When subsurface interstitial F under the Si-terminated ZrSi2(021) surface (axes c < a < b, the most weakly bound atom of an adsorbed layer of 9.8 F atoms/nm² (6 per cell), with the others left on the surface, most stable site 2.58 to 5.16 Å deep) is calculated with rev-vdW-DF2, the F height above the topmost atoms of the clean surface is -3.97 Å, the minimum F–Si interatomic distance is 1.77 Å, the minimum F–Zr interatomic distance is 2.19 Å, the distance from F to its nearest F neighbor in the adlayer is 4.74 Å and the q_Bader(F) is -0.95 e.

When F absorbed interstitially just beneath the RuAl(110) surface with Al/Ru termination (the most weakly bound atom of an adsorbed layer of 5.3 F atoms/nm² (4 per cell), with the others left on the surface, most stable site 2.15 to 4.3 Å deep) is calculated with rev-vdW-DF2 (remark: metastable, as a structure with a displaced host atom lies over 1 eV lower), the F height above the topmost atoms of the clean surface is -3.36 Å, the minimum F–Al interatomic distance is 1.93 Å, the minimum F–Ru interatomic distance is 2.07 Å, the distance from F to its nearest F neighbor in the adlayer is 5.91 Å and the q_Bader(F) is -0.93 e.

When F-doped Ru(10-11) (one substitutional dopant, site 4.4 Å below the surface) is calculated with rev-vdW-DF2, the F height above the topmost atoms of the clean surface is -4.05 Å, the displacement Δr of F from its nominal lattice site is 0.67 Å, the minimum F–Ru interatomic distance is 2.19 Å, the q_Bader(F) is -0.67 e and the Δr_max (host atoms) is 0.10 Å.

When an adsorbed F atom on NiSi(010) with mixed Ni–Si termination (axes b < a < c, 1.7 F atoms/nm², most stable site) is calculated with rev-vdW-DF2, the F height above the topmost atoms of the clean surface is 1.56 Å, the minimum F–Si interatomic distance is 1.64 Å and the q_Bader(F) is -0.86 e.